First-principles data

Formula  Space group  Case  Method  Remark  Result
La5Pt2Sn  Fmmm  substitutional K on the La site (3-fold site), sublattice concentration 1/20  HSE12s  -  density of states N(E) averaged over approximately E_F ± 0.4 eV 0.812 states/eV per atom
ZrSiP2  Pm  substitutional Sn on the Si site, x_Sn = 14.3%  r2SCAN+SOC  -  density of states N(E) averaged over approximately E_F ± 0.4 eV 0.074 states/eV per atom
LaZnSi  I41md  neutral H in an interstitial position, 30 atoms per supercell  HISS  -  density of states N(E) averaged over approximately E_F ± 0.4 eV 0.415 states/eV per atom
Pt4MgGa5  Cm  -  PBEsol  -  density of states N(E) averaged over approximately E_F ± 0.4 eV 0.266 states/eV per atom; ΔE_mix vs. P-3m1 Pt2Mg3 and P-3m1 Pt2Ga3 -36.79 meV/atom
Mg5In  Cmmm  -  GAM  -  density of states N(E) averaged over approximately E_F ± 0.4 eV 0.451 states/eV per atom
Pt2CuAl6  Immm  -  HSE06  -  density of states N(E) averaged over approximately E_F ± 0.4 eV 0.344 states/eV per atom
Ag5CuSn2  Fmm2  substitutional Ni on the Ag site (site 2 of 5), sublattice concentration 1/20  SG4  -  density of states N(E) averaged over approximately E_F ± 0.4 eV 0.309 states/eV per atom
D03 Fe3Ge  -  substitutional In on the Fe site (next to 4 Fe and 4 Ge), x_In = 8.33%  PBEsol  -  density of states N(E) averaged over approximately E_F ± 0.4 eV 0.797 states/eV per atom; spin polarization around the Fermi energy -11.77 %; total spin moment m_s of the cell 20.89 Bohr magnetons; largest local magnetic moment (spin contribution) 2.478 Bohr magnetons
molybdenum (Mo)  -  Zr at a substitutional site, sublattice concentration 1/32  PBEsol  -  density of states N(E) averaged over approximately E_F ± 0.4 eV 0.644 states/eV per atom
V3CoNi2Si3  P3m1  substitutional Ga on the Si site (site 2 of 3), sublattice concentration 1/12  r2SCAN  doubtful  density of states N(E) averaged over approximately E_F ± 0.4 eV 0.597 states/eV per atom; spin polarization around the Fermi energy 5.60 %; total spin moment m_s of the cell 7.307 Bohr magnetons; largest local magnetic moment (spin contribution) 1.265 Bohr magnetons
LaInAl  Pnma  neutral In-on-La antisite, 24-atom cell  r2SCAN+D3(BJ)+SOC  -  density of states N(E) averaged over approximately E_F ± 0.4 eV 0.594 states/eV per atom
V4SiSb2  C2/c  -  r2SCAN  -  density of states N(E) averaged over approximately E_F ± 0.4 eV 0.780 states/eV per atom
Ti6CO2  P-31m  B substituting for O, 1 in 6  SCAN+rVV10  -  density of states N(E) averaged over approximately E_F ± 0.4 eV 0.784 states/eV per atom
Ti6N  C2/m  -  HSE06  -  density of states N(E) averaged over approximately E_F ± 0.4 eV 0.478 states/eV per atom
Cs2KNiF6  Fm-3m  -  LDA+U  -  density of states N(E) averaged over approximately E_F ± 0.4 eV 0.276 states/eV per atom; spin polarization around the Fermi energy 99.97 %; largest local magnetic moment (spin contribution) 1.142 Bohr magnetons
V3Au2  I4/mmm  -  vdW-DF-C09  -  density of states N(E) averaged over approximately E_F ± 0.4 eV 0.799 states/eV per atom